Computed values

| Crystal | Case | Theory | Remark | Result |
|---|---|---|---|---|
| a-Al2O3 (7.2 OH/nm²) | reaction C2F3O2* + H* → CF3COOH at a full inhibitor layer of CF3COOH (bound by CF3COOH + OH* → C2O2F3* + H2O; 3.6 per nm²), surface cell area 1.11 nm² | transition-state theory on HSE06-D3(BJ)//r²SCAN+rVV10 | r2SCAN+rVV10 missed its lab check on layers' densities and losses; one patch of a glass that a learned potential made; the slab has a lower form | Arrhenius activation energy of the forward reaction (250 °C) 0.82 eV; log10 of the rate constant of the forward reaction in s⁻¹ (250 °C) 5.3; log10 of the reverse rate constant in s⁻¹ (250 °C) 12.6; Arrhenius activation energy of desorption of the gaseous product (250 °C) 0.68 eV; log10 of the rate constant of desorption of the gaseous product in s⁻¹ (250 °C) 10.9 |
| a-TiO2 (4.1 OH/nm²) | reaction C5H7O2* + H* → Hacac at a full inhibitor layer of acetylacetone (enol) (bound by Hacac + OH* → C5H7O2* + H2O; 2.0 per nm²), surface cell area 1.46 nm² | transition-state theory on r²SCAN+rVV10 | this method missed its lab check on layers' densities and losses; a higher saddle may lie on the way; one patch of a glass that a learned potential made | Arrhenius activation energy of the forward reaction (250 °C) 0.36 eV; log10 of the prefactor of the forward reaction in s⁻¹ (250 °C) 12.9; log10 of the rate constant of the forward reaction in s⁻¹ (250 °C) 9.5; log10 of the reverse rate constant in s⁻¹ (250 °C) 12.3 |
| a-HfO2 (6.7 OH/nm²) | reaction C6H9* + H* → BuCCH at a full inhibitor layer of 1-hexyne (bound by BuCCH + OH* → C6H9* + H2O; 5.0 per nm²), surface cell area 1.19 nm² | transition-state theory on r²SCAN+rVV10 | this method missed its lab check on layers' densities and losses; one patch of a glass that a learned potential made; the reference surface relaxed to a lower form | Arrhenius activation energy of the forward reaction (250 °C) 0.62 eV; log10 of the prefactor of the forward reaction in s⁻¹ (250 °C) 13.6; log10 of the rate constant of the forward reaction in s⁻¹ (250 °C) 7.6; log10 of the reverse rate constant in s⁻¹ (250 °C) 6.6 |
| a-SiO2 (4.1 OH/nm²) | reaction C6H4N3* + H* → benzotriazole at a full inhibitor layer of benzotriazole (bound by benzotriazole + OH* → C6H4N3* + H2O; 2.1 per nm²), surface cell area 1.45 nm² | transition-state theory on r²SCAN+rVV10 | this method missed its lab check on layers' densities and losses; one patch of a glass that a learned potential made; the saddle covers only part of the step; the slab has a lower form | Arrhenius activation energy of the forward reaction (250 °C) 1.72 eV; log10 of the prefactor of the forward reaction in s⁻¹ (250 °C) 12.8; log10 of the rate constant of the forward reaction in s⁻¹ (250 °C) -3.8 |
| a-Si3N4 with an areal density of 4.3 per nm² for NH2 and 4.3 per nm² for NH | reaction C6H5S* + H* → PhSH at a full inhibitor layer of benzenethiol (bound by PhSH + NH2* → C6H5S* + NH3; 3.4 per nm²), surface cell area 1.16 nm² | transition-state theory on optB88-vdW//r²SCAN+rVV10 | r2SCAN+rVV10 missed its lab check on layers' densities and losses; from a constrained structure, not a true saddle; its edge-sharing tetrahedra may be unusually reactive; one patch of a glass that a learned potential made; the slab has a lower form; with estimated vibrations | Arrhenius activation energy of the forward reaction (250 °C) 2.72 eV; log10 of the rate constant of the forward reaction in s⁻¹ (250 °C) -12.7; log10 of the reverse rate constant in s⁻¹ (250 °C) 11.7 |
| clean (111) surface of copper | reaction CHO2* → H* + CO2 at a full inhibitor layer of HCOOH (bound by HCOOH → CHO2* + ½ H2; 6.7 per nm²), surface cell area 1.48 nm² | transition-state theory on r²SCAN+rVV10 | this method missed its lab check on layers' densities and losses; a higher saddle may lie on the way; other bonds change too | Arrhenius activation energy of the forward reaction (250 °C) 0.83 eV; log10 of the prefactor of the forward reaction in s⁻¹ (250 °C) 13.8; log10 of the rate constant of the forward reaction in s⁻¹ (250 °C) 5.8; log10 of the reverse rate constant in s⁻¹ (250 °C) 5.2 |